Calculated properties

compound & space group & system & functional & remark & result \\
\hline
MoFeIrGe & F$\bar{4}$3m & - & r²SCAN & not the ground state & bulk modulus 237 GPa \\
C$_4$H$_6$ & C2/m & (001) in-plane biaxial strain of -2.25%, no out-of-plane cell relaxation & r²SCAN+D3(BJ) & - & calculated smallest direct gap 5.256 eV \\
HfTiS$_3$Se & Pm & under biaxial strain of +1% in the (100) plane & rev-vdW-DF2 & - & volume 21.4 Å³/atom \\
manganese disulfide & P$\bar{3}$m1 & under biaxial strain of +3.6% in the (0001) plane & MVS & - & net moment 1.00 μB/atom \\
BaCuO6I & P-31m & - & BEEF-vdW & - & calculated band gap 0.00 eV \\
TiPt2Al & P4/mmm & -3% biaxial strain in the (001) plane, other dimensions held & PET-MAD-S 1.6 (machine-learned potential) & - & lowest optical phonon at the zone centre (negative if imaginary) 83.70 cm⁻¹ \\
Cd$_3$Hg$_2$SSe$_4$ & R3m & under uniaxial strain of +1% in the [0001] direction & r²SCAN & - & lattice constant a 4.307 Å; lattice constant c 53.41 Å; density 6.307 g/cm³; mean distance to the nearest neighbour 2.635 Å; shortest distance from Se to its first shell of neighbours 2.652 Å; longest distance from Se to its first shell of neighbours 2.681 Å \\
BaBi$_2$S$_6$ & P$\bar{3}$1m & - & MACE-MPA-0 (machine-learned potential) & - & energy of formation -0.32 eV/atom \\
Pt$_7$Ni & Fm$\bar{3}$m & under uniaxial strain of -2% in the [111] direction & HSEsol & doubtful: the cells may be in different spin or electronic states, so their differences needn't come from the stated change & energy relative to the unstrained cell -61.86 meV/atom; uniaxial stress, positive in tension -7.026 GPa \\
K$_6$AsBi & P$\bar{6}$m2 & (10$\bar{1}$0) in-plane biaxial strain of +1%, no out-of-plane cell relaxation & HSE06 & - & calculated band gap 0.47 eV \\
Cr$_2$Ir & Fd$\bar{3}$m & - & PBEsol & - & lattice constant a 6.603 Å; density 13.67 g/cm³; mean distance to the nearest neighbour 2.469 Å \\
CoNiCu3 & Imm2 & - & SOGGA & - & net moment 0.39 μB/atom \\